DFT results

## Mg4Te2SeS (space group I-42m, #121)
r2SCAN+rVV10 results
crystallographic density D$_{x}$: 3.38 g/cc
formation energy with respect to competing phases: 55 meV per atom
energy of cohesion: 3.51 eV per atom

## Al$_{20}$BaNa$_{2}$NiO$_{35}$Ti (space group P$\bar{1}$, triclinic)
r²SCAN results
crystallographic density D$_{x}$: 3.70 g/cc
formation energy with respect to competing phases: 39 meV per atom
energy of cohesion: 6.22 eV per atom

## Al$_{7}$Cu$_{4}$GaNi$_{4}$ (space group P4/mmm, tetragonal)
r²SCAN results
crystallographic density D$_{x}$: 6.29 g/cc
formation energy with respect to competing phases: 44 meV per atom
energy of cohesion: 4.31 eV per atom
density of states at the Fermi energy: 0.24 per eV per atom

## CoO$_{4}$RhTl (space group P2$_{1}$/m, monoclinic)
r²SCAN results
crystallographic density D$_{x}$: 7.49 g/cc
formation energy with respect to competing phases: 24 meV per atom
energy of cohesion: 4.40 eV per atom
density of states at the Fermi energy: 0.14 per eV per atom

## calcium iridate (CaIrO$_{3}$) (space group R$\bar{3}$, rhombohedral), spin polarization neglected
r²SCAN results
crystallographic density D$_{x}$: 7.40 g/cc
energy of cohesion: 5.32 eV per atom
density of states at the Fermi energy: 0.792 per eV per atom

## Ba$_{2}$NiO$_{6}$Pt (space group R$\bar{3}$m, rhombohedral)
r2SCAN+U results
crystallographic density D$_{x}$: 7.57 g/cc
formation energy with respect to competing phases: 36 meV per atom
density of states at the Fermi energy: 0.33 per eV per atom

## Al$_{2}$GaSb$_{3}$ (space group Pmn2$_{1}$, orthorhombic)
r2SCAN+rVV10 results
crystallographic density D$_{x}$: 4.67 g/cc
formation energy with respect to competing phases: 2 meV per atom
energy of cohesion: 3.38 eV per atom

## Al$_{4}$O$_{12}$ScY$_{3}$ (space group Pm, monoclinic)
r²SCAN results
crystallographic density D$_{x}$: 5.09 g/cc
formation energy with respect to competing phases: 35 meV per atom
energy of cohesion: 6.85 eV per atom

## Cu$_{12}$GeS$_{12}$Si$_{5}$Te$_{12}$Zn$_{6}$ (space group C2, monoclinic)
r2SCANh results
crystallographic density D$_{x}$: 5.17 g/cc

## Be$_{3}$Cu$_{29}$Ge$_{4}$ (space group Cm, monoclinic)
r²SCAN results
crystallographic density D$_{x}$: 8.58 g/cc
formation energy with respect to competing phases: 44 meV per atom
energy of cohesion: 3.86 eV per atom
density of states at the Fermi energy: 0.26 per eV per atom

## KS$_{4}$SiY (space group P2$_{1}$, monoclinic)
r²SCAN results
crystallographic density D$_{x}$: 2.72 g/cc
formation energy with respect to competing phases: -38 meV per atom
energy of cohesion: 4.71 eV per atom

## CrMn$_{2}$O$_{6}$Sb (space group R3, rhombohedral)
r2SCAN+U results
crystallographic density D$_{x}$: 5.55 g/cc
formation energy with respect to competing phases: -2 meV per atom